DFT results

With LAK, we obtain for Ge$_6$SnC (Cm, #8) a calculated band gap of 0.0 eV.
With r2SCAN+SOC, we obtain for a $\mathrm{Hf_{Sc}}$ center in C15 ScAl$_2$ (Fd$\bar{3}$m, #227) (substitution level 1/8) a substitution energy of 0.1 eV.
Calculations on IrPd$_3$ (P$\bar{3}$m1, #164) with PBEsol yield a density of states within about 0.2 eV of the Fermi level of 1.634 states/eV per atom and a mean Fermi velocity of 2.532 10⁵ m/s.
With PBE, we obtain for a $\mathrm{V_{O}}^{0}$ center in Hf$_2$CO (R$\bar{3}$m, #166) (28 atoms per supercell) a density of states within about 0.4 eV of the Fermi level of 0.294 states/eV per atom.
With PBEsol, we obtain for MgCu2-type cerium dialuminide a density of states within about 0.4 eV of the Fermi level of 1.901 states/eV per atom, a spin polarisation near the Fermi level of 41.04 % and a largest spin moment on one atom of 0.533 μB. When CeAl2 (Fd-3m) is measured, the ordered moment is 0.63 μB (for Ce, average ordered moment, modulated structure).
With PBE0@PBE, we obtain for ordered CdSe$_{0.5}$Te$_{0.5}$(100) (Pmn2$_1$, #31) (8.9 Å thick) a calculated smallest direct gap of 2.940 eV.
Calculations on ZnSiN2 (P3m1) with PBEsol+D3(BJ) yield an electron effective mass of 0.23 electron masses.
With PBEsol, we obtain for a $\mathrm{V_{N}}^{0}$ center in HfZrCN (P4/mmm, #123) (32 atoms per supercell) a density of states within about 0.4 eV of the Fermi level of 0.231 states/eV per atom.